DFT results

Formula  Space group  Case  Method  DOS near EF (about ±0.4 eV) [states/eV per atom]
La3 O1 Zn1  Imma  neutral O vacancy (V_O), 30-site supercell  HSE  0.591